Crystal, Case, Functional, Remark, Result
amorphous-phase InGaZnO4, "In atom (bonded to 5 O; to 6 O without the defect; 2.56 Å from the defect) at an O vacancy holding one H (charge -1; as H on metal; the missing O was bonded to 3 In and 1 Ga; nearest metals In at 2.1 Å, In at 2.3 Å, Ga at 2.4 Å, In at 2.6 Å and Ga at 3.7 Å)", DFT-r2SCAN, "such values missed their lab check, which had only other elements; a learned potential made the glass; metals trap two of the electrons, and in HSE06 such forms are almost never as stable as charge +1", quadrupole coupling constant C_Q of ¹¹⁵In -291 MHz; EFG asymmetry parameter η 0.60
amorphous SiO2 with 4.1 OH/nm², "reaction O-H* + SiMe3(OMe) → O-SiMe3* + MeOH (SiMe3(OMe) = methoxytrimethylsilane), 1.45 nm² cell, gas at 10 Pa", transition-state theory on HSE06-D3(BJ)//r2SCAN+rVV10, r2SCAN+rVV10 missed its lab check on sticking probabilities; one patch of a glass that a learned potential made; the slab has a lower form, "lg(r_net / s⁻¹) per site, competing pathways excluded, T = 150 °C -8.8; lg(r_net / s⁻¹) per site, competing pathways excluded, T = 250 °C -7.6; lg(r_net / s⁻¹) per site, competing pathways excluded, T = 350 °C -6.8; lg(r_net / s⁻¹) per site, competing pathways excluded, T = 450 °C -6.2"